We ran r2SCAN+rVV10//rev-vdW-DF2 on splitting of CH3C(C)NCHCHN* into CH3CC* + NCHCHN* on the mixed aluminum/nickel-terminated NiAl(110) surface (remark: the same calculation in rev-vdW-DF2 missed its lab check) and found that its forward activation barrier from the adsorbed reactant is 1.10 eV.
We ran r2SCAN+rVV10 on EtNH2 adsorbed on bare α-Al2O3(0001) (molecular adsorption, coverage 0.73 nm⁻²) and found that its q_ads (Bader, net) is 0.03 e and its vacuum level shift ΔE_vac due to adsorption is -0.75 eV.
When the mean spectrum of 8 random O atoms in amorphous In-Ga-Zn-O (In:Ga:Zn = 3:1:2) (non-defective cell, melt-quench realization 3, spectrum broadened by 1 eV, photon energies calibrated using the experimental ZnO peak) is calculated with LAK with a full core hole on r2SCAN geometries (remark: not checked against measurements; a learned potential made the glass), the oxygen K-shell absorption cross-section σ at the spectrum's only peak is 0.95 Mb.
We ran optB88-vdW//rev-vdW-DF2 on the reaction MoO((CH3)3CN)* → Mo((CH3)3CN)* + O* on Mo(110) (remark: the same calculation in rev-vdW-DF2 missed its lab check; a ligand is bound by another atom than usual; the saddle has no imaginary mode on a rigid slab; the barrier may be too low, as DFT didn't follow the whole path; an earlier saddle may be higher) and found that its forward activation barrier from the adsorbed reactant is 0.45 eV.
We ran r2SCAN with semicore states on an O atom (bonded to 3 In at 2.06 to 2.10 Å) in amorphous InGaZnO4 of low density (5.53 g/cm³) (defect-free, quenched sample 4) (remark: such values missed their lab check; a learned potential made the glass) and found that its oxygen-17 quadrupolar coupling C_Q is 3.78 MHz.
When the reaction of H3PO4 with the hafnium silicate model compound Hf(OH)3-OSi(OH)3 to break the Hf–O bond under aqueous conditions (1 M etchant, 3 more waters treated explicitly, bond from the metal to the incoming group forms first) is calculated with PBE0-D3(BJ)/SMD//B3LYP-D4 (remark: this method missed its lab check; includes the metal's uptake of water; the metal may hold too few waters; forms with a further bridge, which can be much lower, were left out), the ΔG_RC relative to isolated reactants (T = 25 °C) is -59.4 kJ mol⁻¹, the activation free energy from the separated reactants to the first transition state (Hf–O bond formation) at 25 °C is -26.6 kJ mol⁻¹, the free energy of intermediate 1 (bond not yet cleaved, new ligand other than water bound to the metal) at 25 °C with respect to the separated reactants is -82.2 kJ mol⁻¹, the Gibbs energy of the 2nd intermediate with respect to the infinitely separated reactants at 25 °C (bond retained, new group other than water coordinated to the metal) is -56.5 kJ mol⁻¹, the G_rel of the 3rd TS (Hf-O bond-breaking step, T = 25 °C, zero at isolated reactants) is -30.1 kJ mol⁻¹ and the Gibbs free energy of the product complex relative to the separated reactants at 25 °C is -49.6 kJ mol⁻¹.
When a surface Ru atom (bonded to 9 Ru, and to Cl of the adsorbate; 1.2 Å below the adsorbate-free surface's top heavy atom; one of 4 alike) beside reacted BCl3 (split into BCl2 (on O and Ru) and Cl (on Ru)) on Ru(0001), with a quarter layer of O in hcp hollows (2×2) (coverage 0.99 per nm²) is calculated with r2SCAN on r2SCAN+rVV10 geometries (remark: other products may be lower), the ground-state Bader charge of Ru is 0.10 e, the Bader charge on Ru in the core-hole state, including the charge of the hole is -0.20 e and the highest minus lowest initial-state Ru 3d5/2 core-level shift (CLS) among like atoms is 0.15 eV.
When an In atom (neighbours O at 2.01, 2.06, 2.12, 2.25 and 2.29 Å; nearest metal Zn at 3.02 Å; 2.56 Å from the defect) at interstitial H (charge +1; as a hydroxyl; nearest metals Zn at 2.3 Å, In at 2.6 Å, In at 2.7 Å, In at 2.8 Å and In at 2.8 Å) in amorphous In-Zn mixed oxide with a molar In-to-Zn ratio of 2:1 is calculated with LAK on r2SCAN geometries (remark: such values missed their lab check, which had only other elements; a learned potential made the glass), the C_Q(¹¹⁵In) is -285 MHz and the electric field gradient asymmetry parameter is 0.32.